Mg₂GeS₃ in P2₁/m
functional: HSE06+D3
total magnetic moment per atom: 0.0 μ_B/atom

KGeNbO5 in P21/c
functional: DFT-r2SCAN
total magnetic moment per atom: 0.0 μ_B/atom

YMgGe in I4/mmm
functional: DFT-r2SCAN
total magnetic moment per atom: 0.0 μ_B/atom

W2Si3 in I4/mmm
functional: DFT-r2SCAN
total magnetic moment per atom: 0.0 μ_B/atom

thallium cadmium zirconium selenide Tl₂CdZrSe₄ in I-42m
functional: r2SCAN+rVV10
total magnetic moment per atom: 0.0 μ_B/atom

Ti3O3N2 in Cmcm
functional: DFT-r2SCAN
total magnetic moment per atom: 0.0 μ_B/atom

Zr₂BeBC₂ in R-3m
functional: DFT-r2SCAN
total magnetic moment per atom: 0.0 μ_B/atom

Mo6OsGe in Pm-3
functional: DFT-r2SCAN
total magnetic moment per atom: 0.0 μ_B/atom